| Crystal | Space group | System | Functional | Remark | Result |
|---|---|---|---|---|---|
| H4GeNCl3 | R3 | at 1 GPa | HSE06+D3 | - | lattice constant a 7.046 Å; lattice constant c 10.60 Å; density 2.154 g/cm³; mean distance to the nearest neighbour 1.588 Å; shortest distance from Ge to its first shell of neighbours 2.359 Å; longest distance from Ge to its first shell of neighbours 2.359 Å |
| tetragonal Rh5Ag | P4/mmm | at 4 GPa | DFT (r2SCAN) | - | lattice constant a 2.693 Å; lattice constant c 11.64 Å; density 12.25 g/cm³; mean distance to the nearest neighbour 2.649 Å; mean distance from the Ag site to its 12 nearest neighbours 2.793 Å |
| Lu3Ru2In | P4/mmm | - | DFT (r2SCAN) | - | lattice constant a 3.379 Å; lattice constant c 10.72 Å; density 11.42 g/cm³; mean distance to the nearest neighbour 2.911 Å; mean distance from Lu to its 13 nearest neighbours 3.123 Å |
| orthorhombic Sc2InN3 | Immm | at 15 GPa | DFT (r2SCAN) | - | lattice constant a 3.171 Å; lattice constant b 4.469 Å; lattice constant c 9.434 Å; density 6.130 g/cm³; mean distance to the nearest neighbour 2.198 Å; shortest distance from Sc to its first shell of neighbours 2.179 Å |
| CaMg2P2O8 | P-3 | - | DFT (r2SCAN) | - | lattice constant a 5.152 Å; lattice constant c 7.575 Å; density 2.657 g/cm³; mean distance to the nearest neighbour 1.654 Å |
| orthorhombic ZrCoZn | Cmcm | - | DFT (r2SCAN) | - | lattice constant a 4.001 Å; lattice constant b 8.941 Å; lattice constant c 5.085 Å; density 7.869 g/cm³; mean distance to the nearest neighbour 2.569 Å |
| orthorhombic NiAu2CuSn2 | Immm | +0.75% uniaxial strain along [001] | DFT (r2SCAN) | - | lattice constant a 3.936 Å; lattice constant b 4.194 Å; lattice constant c 12.82 Å; density 11.83 g/cm³; mean distance to the nearest neighbour 2.679 Å; shortest distance from Ni to its first shell of neighbours 2.724 Å |
| MnPd2PtO6 | Cmmm | +0.75% biaxial strain in the (001) plane | DFT (r2SCAN) | - | lattice constant a 7.182 Å; lattice constant b 10.00 Å; lattice constant c 3.140 Å; density 8.228 g/cm³; mean distance to the nearest neighbour 2.011 Å; shortest distance from O to its first shell of neighbours 1.952 Å |
| Li2BaCaSb2 | P-3m1 | - | DFT (r2SCAN) | - | lattice constant a 4.841 Å; lattice constant c 8.285 Å; density 4.294 g/cm³; mean distance to the nearest neighbour 3.011 Å |
| orthorhombic ReRh2 | Cmcm | - | DFT (r2SCAN) | - | lattice constant a 2.703 Å; lattice constant b 14.19 Å; lattice constant c 4.341 Å; density 15.64 g/cm³; mean distance to the nearest neighbour 2.662 Å; shortest distance from Re to its first shell of neighbours 2.675 Å |
| KRb3Cl4F4 | Amm2 | - | DFT (r2SCAN) | - | lattice constant a 5.563 Å; lattice constant b 5.562 Å; lattice constant c 18.67 Å; density 2.950 g/cm³; mean distance to the nearest neighbour 2.408 Å; mean distance from Cl to its nearest neighbour 2.091 Å |
| triclinic CoSnCl2F4 | P-1 | - | DFT (PBEsol) | doubtful | lattice constant a 5.389 Å; lattice constant b 5.762 Å; lattice constant c 5.951 Å |